DFT results

Within PBEsol on HSE06 geometries, the F-N pair (F_i–N_O) in quartz (silicon(IV) oxide) in P3221, trigonal (charge -1, spin 1/2, about C1 symmetry, nucleus: F with 1 Si at 1.72 Å, part of the defect, 2.22 Å from the atom with the most spin) (remark: in a test radical the isotropic part was over 25% off the all-electron value) is found to have a Fermi contact hyperfine constant for ¹⁹F of 148 MHz and an anisotropic ¹⁹F hyperfine constant b (A∥ = a + 2b) of 207 MHz.